rSCAN predicts that a sheet of Bi3Se4 has a density of states within about 0.2 eV of the Fermi level of 0.352 states/eV per atom.